DFT results

an As dangling bond (backed by one As, one Ga and one In) with S in place of the As near the interface of Al2O3 on As-terminated In0.5Ga0.5As(001) (1.3 Å into the In0.5Ga0.5As from interface 2, the lower As-terminated (001) face of In0.5Ga0.5As against Al2O3) was studied in HSE06 (remark: one site in one model), where its net spin magnetic moment in charge state -1 equals 1 μB, its shortest bond distance from the S atom, to a neighbouring Ga, charge state -1 equals 2.277 Å, its IAO charge of the S atom, charge state -1 equals -0.39 e and its max. Hirshfeld spin per atom (As, q = -1) equals 0.64 μB.

Within HSE06, an interfacial N dangling bond backed by two Si and one Ga, with F added, in Si3N4 on the polar faces of Al0.25Ga0.75N (1.1 Å into the amorphous Si3N4 from interface 1, the metal face, (0001), of Al0.25Ga0.75N against Si3N4) (remark: one site in one model) is found to have a net spin magnetic moment in charge state 0 of 0.00 μB, a shortest bond distance from the F atom, to a neighbouring N, charge state 0 of 1.443 Å and an IAO charge of the F atom, charge state 0 of -0.22 e.

the V_P-H complex near the interface of Al2O3 on In-terminated InP(001) (2.0 Å into the InP from interface 1, the upper cation-terminated (001) face of InP against Al2O3) was studied in HSE06 (remark: one site in one model), where its net spin magnetic moment in charge state +1 equals 1 μB, its shortest bond distance from the H atom, to a neighbouring In, charge state +1 equals 1.862 Å, its IAO charge of the H atom, charge state +1 equals -0.14 e and its max. Hirshfeld spin per atom (In, q = +1) equals 0.33 μB.

oxygen vacancy with incorporated selenium near the interface between amorphous SiO2 and the amorphous InGaZnO4 beneath it (0.8 Å into the amorphous InGaZnO4 from interface 1) was studied in HSE06 (remark: one site in one model), where its net spin magnetic moment in charge state +1 equals 1 μB, its shortest bond distance from the Se atom, to a neighbouring Si, charge state +1 equals 2.313 Å, its IAO charge of the Se atom, charge state +1 equals 0.02 e and its max. Hirshfeld spin per atom (Se, q = +1) equals 0.63 μB.